{"formula": "clean Mo(110) surface", "case": "reaction MoO2Cl2 → MoO2Cl* + Cl* at a full inhibitor layer of diethyl sulfide (bound by Et2S → C2H5S* + C2H5*; 2.6 per nm²), in-plane cell area 1.54 nm²", "xc": "rev-vdW-DF2//r2SCAN+rVV10", "remark": "not checked against measurements; the inhibitors move aside, over an unknown barrier", "reaction energy to the adsorbed products, relative to the separated reactants [eV]": -2.93}
{"formula": "CaF2-type CoSi2", "case": "Co-vacancy-assisted migration of Co-site Pd, path: the lowest for long-range travel", "xc": "DFT-r2SCAN", "remark": "not checked against measurements", "diffusion barrier [eV]": 2.60, "migration volume ΔV_m = ∂E_m/∂P [Å3]": 2.4, "minimum ∂E_m/∂ε_biax over orientations, (001) plane, tensile strain positive [meV/%]": -88, "dE_m/dε for in-plane biaxial strain, (001) plane (ε > 0 in tension, max. over orientations) [meV/%]": 67, "smallest signed change in migration barrier per unit tensile strain over all orientations, uniaxial stress along [100] [meV/%]": -64, "(∂E_m/∂ε)_max over orientations, uniaxial stress along [100], tension positive [meV/%]": 32}